DFT results

Task: estimate the RPBE against the same mixture relaxed again result for NbTi2O6 [P-31m] (compare: mixture).
Answer: E_RPBE(compound) − E_RPBE(competing-phase mixture) 79 meV atom⁻¹

Task: estimate the RPBE against the same mixture relaxed again result for Sn6CoY2 [Cmmm] (compare: mixture).
Answer: E_RPBE(compound) − E_RPBE(competing-phase mixture) -3 meV atom⁻¹

Task: estimate the RPBE against the same mixture relaxed again result for PbTe3 [P4/mmm] (compare: mixture).
Answer: E_RPBE(compound) − E_RPBE(competing-phase mixture) 78 meV atom⁻¹

Task: estimate the RPBE against the same mixture relaxed again result for PdZrSb [Pnma] (compare: mixture).
Answer: E_RPBE(compound) − E_RPBE(competing-phase mixture) 18 meV atom⁻¹

Q: What does RPBE against the same mixture relaxed again give for ordered TiGe1.5Si0.5 [C2221] (compare: mixture)?
A: The E_RPBE(compound) − E_RPBE(competing-phase mixture) is 46 meV atom⁻¹.

Q: What does RPBE against the same mixture relaxed again give for MgSnSb2 [I-42d] (compare: mixture)?
A: The E_RPBE(compound) − E_RPBE(competing-phase mixture) is 11 meV atom⁻¹.

Task: estimate the RPBE against the same mixture relaxed again result for Ta4N5 [I4/m] (compare: mixture).
Answer: E_RPBE(compound) − E_RPBE(competing-phase mixture) 42 meV atom⁻¹

Q: What does RPBE against the same mixture relaxed again give for Al2Hf5N3 [R-3m] (compare: mixture)?
A: The E_RPBE(compound) − E_RPBE(competing-phase mixture) is 13 meV atom⁻¹.